{"compound": "reaction Rh(cod)(Cp)* → Rh(Cp)* + cod* on Rh(111) precovered with 7.6 O per nm²", "system": "1.57 nm² cell, cod: 1,5-cyclooctadiene", "method": "harmonic transition-state theory on RPBE//rev-vdW-DF2", "remark": "the layer has a lower arrangement that the search missed; the saddle has no imaginary mode on a rigid slab; the search may have missed a lower arrangement of the layer; DFT didn't follow the whole path; may be too fast, as any rise to the separated fragments isn't counted", "log10(reaction probability per collision from the gas) at 300 °C, site blocking by the layer ignored": -29.9}